Calculated properties

Formula; Symmetry; System; Method; Remark; Result
Mg3Cu2Pb; P4/mmm; -; r2SCAN; -; lowest optical phonon at the zone centre (negative if imaginary) 44.49 cm⁻¹
YSF; Pnma; -2% biaxial strain in the (001) plane; r²SCAN+D3(BJ); without LO-TO splitting; highest zone-center phonon 480 cm⁻¹